Calculated properties

| compound | symmetry | method | result |
|---|---|---|---|
| Na6NiO4 | No. 9 | r2SCAN+U | Ni 3d PDOS per atom integrated over occupied states 8.2; occupied Ni 3d band centre relative to the VBM -3.37 eV; O 2p PDOS per atom integrated over occupied states 5.4; occupied O 2p band centre relative to the VBM -2.02 eV |
| C12H12F4O8Zn | No. 2 | r2SCAN+rVV10 | Zn 3d PDOS per atom integrated over occupied states 10; occupied Zn 3d band centre relative to the VBM -4.09 eV; H 1s PDOS per atom integrated over occupied states 0.6; occupied H 1s band centre relative to the VBM -5.36 eV; C 2p PDOS per atom integrated over occupied states 2.4; occupied C 2p band centre relative to the VBM -5.31 eV |
| NaAu(CN3S2)2·3H2O | P-1 | r2SCAN+rVV10 | Au 5d PDOS per atom integrated over occupied states 9.6; occupied Au 5d band centre relative to the VBM -2.81 eV; C 2p PDOS per atom integrated over occupied states 2.4; occupied C 2p band centre relative to the VBM -6.07 eV; O 2p PDOS per atom integrated over occupied states 5.0; occupied O 2p band centre relative to the VBM -4.83 eV |
| GeO3Ra | No. 19 | r2SCAN | Ge 4s PDOS per atom integrated over occupied states 0.6; occupied Ge 4s band centre relative to the VBM -6.39 eV; Ge 4p PDOS per atom integrated over occupied states 1.0; occupied Ge 4p band centre relative to the VBM -3.33 eV; O 2p PDOS per atom integrated over occupied states 5.1; occupied O 2p band centre relative to the VBM -1.54 eV |
| Sr2CuAg | Amm2 | r2SCAN | Cu 3d PDOS per atom integrated over occupied states 9.9; centre of gravity of the occupied Cu 3d states with respect to the Fermi energy -2.72 eV; Ag 4d PDOS per atom integrated over occupied states 9.9; centre of gravity of the occupied Ag 4d states with respect to the Fermi energy -5.19 eV |
| Pu2Rb3Se6Th | No. 12 | r2SCAN+rVV10 | Rb 4p PDOS per atom integrated over occupied states 6.0; centre of gravity of the occupied Rb 4p states with respect to the Fermi energy -12.61 eV; Th 6d PDOS per atom integrated over occupied states 2.3; Th 5f PDOS per atom integrated over occupied states 0.6; centre of gravity of the occupied Th 5f states with respect to the Fermi energy -3.10 eV; Pu 6d PDOS per atom integrated over occupied states 1.8 |
| MoNbSi | No. 189 | r2SCAN | Nb 4d PDOS per atom integrated over occupied states 4.2; centre of gravity of the occupied Nb 4d states with respect to the Fermi energy -2.61 eV; Mo 4d PDOS per atom integrated over occupied states 5.4; centre of gravity of the occupied Mo 4d states with respect to the Fermi energy -2.34 eV; Si 3p PDOS per atom integrated over occupied states 2.8; centre of gravity of the occupied Si 3p states with respect to the Fermi energy -3.70 eV |
| Cl5NbP4S10 | No. 2 | r2SCAN+rVV10 | Nb 4d PDOS per atom integrated over occupied states 3.5; P 3p PDOS per atom integrated over occupied states 2.8; S 3p PDOS per atom integrated over occupied states 4.4; occupied S 3p band centre relative to the VBM -2.50 eV; Cl 3p PDOS per atom integrated over occupied states 5.3; occupied Cl 3p band centre relative to the VBM -3.01 eV |
| AgAuCaGa2 | No. 44 | r2SCAN | Ga 4p PDOS per atom integrated over occupied states 2.6; centre of gravity of the occupied Ga 4p states with respect to the Fermi energy -3.02 eV |
| Br4Cs2I2Ta | No. 139 | r2SCAN+rVV10 | Cs 5p PDOS per atom integrated over occupied states 6.0; occupied Cs 5p band centre relative to the VBM -8.95 eV; Ta 5d PDOS per atom integrated over occupied states 3.5; I 5p PDOS per atom integrated over occupied states 5.4; occupied I 5p band centre relative to the VBM -3.01 eV; Br 4p PDOS per atom integrated over occupied states 5.4 |
| ClCu4NaO9P2 | No. 14 | r2SCAN+U | Cl 3p PDOS per atom integrated over occupied states 5.7; occupied Cl 3p band centre relative to the VBM -1.35 eV |
| Bi3Cl4LaO4 | No. 38 | r2SCAN | Bi 6p PDOS per atom integrated over occupied states 1.3; occupied Bi 6p band centre relative to the VBM -3.12 eV; O 2p PDOS per atom integrated over occupied states 4.9; occupied O 2p band centre relative to the VBM -2.15 eV; Cl 3p PDOS per atom integrated over occupied states 5.5; occupied Cl 3p band centre relative to the VBM -1.49 eV |
| Heusler Fe2SbTi | - | r2SCAN | Sb 5p PDOS per atom integrated over occupied states 3.7; centre of gravity of the occupied Sb 5p states with respect to the Fermi energy -5.16 eV |
| Cu2Mn2Sb4Sr3 | No. 164 | r2SCAN+rVV10 | Mn 3d PDOS per atom integrated over occupied states 5.4; occupied Mn 3d band centre relative to the VBM -3.99 eV; Cu 3d PDOS per atom integrated over occupied states 9.8; occupied Cu 3d band centre relative to the VBM -3.28 eV; Sb 5s PDOS per atom integrated over occupied states 1.7; occupied Sb 5s band centre relative to the VBM -9.93 eV |
| Cs3NpSc2Se6 | No. 12 | r2SCAN+rVV10 | Cs 5p PDOS per atom integrated over occupied states 6.0; occupied Cs 5p band centre relative to the VBM -9.57 eV; Sc 3d PDOS per atom integrated over occupied states 1.6; Np 6d PDOS per atom integrated over occupied states 1.9; Np 5f PDOS per atom integrated over occupied states 4.2; occupied Np 5f band centre relative to the VBM -0.35 eV |
| MgNa4O6Te | No. 5 | r2SCAN | Te 5s PDOS per atom integrated over occupied states 0.7; occupied Te 5s band centre relative to the VBM -8.48 eV; Te 5p PDOS per atom integrated over occupied states 1.3; occupied Te 5p band centre relative to the VBM -4.41 eV; O 2p PDOS per atom integrated over occupied states 5.2; occupied O 2p band centre relative to the VBM -1.52 eV |
| Ba4Hg3In | No. 139 | r2SCAN | Ba 5p PDOS per atom integrated over occupied states 6.0; centre of gravity of the occupied Ba 5p states with respect to the Fermi energy -14.25 eV; Hg 5d PDOS per atom integrated over occupied states 10; centre of gravity of the occupied Hg 5d states with respect to the Fermi energy -7.48 eV; In 5s PDOS per atom integrated over occupied states 1.7; centre of gravity of the occupied In 5s states with respect to the Fermi energy -4.92 eV |
| Y8Zn | No. 139 | r2SCAN | Y 4d PDOS per atom integrated over occupied states 2.1; centre of gravity of the occupied Y 4d states with respect to the Fermi energy -0.95 eV; Zn 3d PDOS per atom integrated over occupied states 10; centre of gravity of the occupied Zn 3d states with respect to the Fermi energy -6.69 eV |
| Li2SrSnBr6 | C2/c | r2SCAN+rVV10 | Sn 5s PDOS per atom integrated over occupied states 1.9; occupied Sn 5s band centre relative to the VBM -4.73 eV; Sn 5p PDOS per atom integrated over occupied states 1.4; Br 4p PDOS per atom integrated over occupied states 5.6; occupied Br 4p band centre relative to the VBM -2.11 eV |
| C13H18N4O3S | No. 2 | r2SCAN+rVV10 | C 2p PDOS per atom integrated over occupied states 2.6; occupied C 2p band centre relative to the VBM -5.74 eV; H 1s PDOS per atom integrated over occupied states 0.6; occupied H 1s band centre relative to the VBM -6.32 eV; O 2p PDOS per atom integrated over occupied states 4.5; occupied O 2p band centre relative to the VBM -4.56 eV |
| CaP7 | No. 14 | r2SCAN | P 3p PDOS per atom integrated over occupied states 3.5; occupied P 3p band centre relative to the VBM -3.94 eV |
| AsO6RbRu | No. 149 | r2SCAN | As 4p PDOS per atom integrated over occupied states 1.1; occupied As 4p band centre relative to the VBM -6.01 eV; O 2p PDOS per atom integrated over occupied states 4.8; occupied O 2p band centre relative to the VBM -3.50 eV |
| C14H12MnN2O6 | No. 14 | r2SCAN+rVV10 | N 2p PDOS per atom integrated over occupied states 3.0; occupied N 2p band centre relative to the VBM -4.84 eV; H 1s PDOS per atom integrated over occupied states 0.6; occupied H 1s band centre relative to the VBM -7.11 eV; Mn 3d PDOS per atom integrated over occupied states 5.2; occupied Mn 3d band centre relative to the VBM -1.70 eV |
| KNiAsF6 | P3 | r2SCAN+U | As 4p PDOS per atom integrated over occupied states 1.3; occupied As 4p band centre relative to the VBM -5.14 eV; F 2p PDOS per atom integrated over occupied states 5.6; occupied F 2p band centre relative to the VBM -3.56 eV |